Simulation summary

LiFeSe₄O₁₀ (Pnc2, orthorhombic) | r²SCAN+U | theoretical minimum direct energy gap: 2.09 eV
BaGeTeO₆ (P312, trigonal) | r2SCAN | theoretical minimum direct energy gap: 4.09 eV
LiAlSiI₄Br₄ (P2₁3, cubic) | HSE06 | theoretical minimum direct energy gap: 3.82 eV
RbEuBi (P4/nmm, tetragonal) | HSE06 | theoretical minimum direct energy gap: 1.27 eV
NaHF₂ (sodium bifluoride) (I4/mcm, tetragonal) | HSE06 | theoretical minimum direct energy gap: 9.25 eV | density: 2.59 g/cm³ | energy relative to the most stable decomposition products: 43 meV atom⁻¹; vs lab value: NaHF2 (R-3m): density = 2.14 g/cm³
Cs₃Pb₃BiSb₂ (P3m1, trigonal) | HSE06 | theoretical minimum direct energy gap: 0.75 eV
Cu₆SnWS₈ (P4̄m2, tetragonal) | HSE06 | theoretical minimum direct energy gap: 0.61 eV
Sr₃AsF₃ (Pm3̄m, cubic) | HSE06 | theoretical minimum direct energy gap: 2.52 eV
SmCl₂F (C2/c, monoclinic) | HSE06 (remark: 4f levels left out) | theoretical minimum direct energy gap: 6.30 eV
KYMgTe₃ (Cmcm, orthorhombic) | HSE06 | theoretical minimum direct energy gap: 2.45 eV
Sr₂GaTaO₆ (strontium gallium tantalate) (R3̄, rhombohedral) | HSE06 | theoretical minimum direct energy gap: 5.79 eV | density: 7.08 g/cm³ | energy relative to the most stable decomposition products: -15 meV atom⁻¹
Ca₃C₃S (Cm, monoclinic) | HSE06 | theoretical minimum direct energy gap: 1.66 eV
RbMnCrTe₂ (I4̄m2, tetragonal) | r2SCAN | theoretical minimum direct energy gap: 0.83 eV
NiPd₂S₆ (P2₁/c, monoclinic) | HSE06 | theoretical minimum direct energy gap: 1.84 eV
TlI (thallium iodide) (P6₃/mmc, hexagonal) | HSE06 | theoretical minimum direct energy gap: 2.21 eV; vs lab value: TlI (Cmcm): band gap = 2.8 eV
K₃PaSe₄ (Cmcm, orthorhombic) | r²SCAN+rVV10 | theoretical minimum direct energy gap: 1.61 eV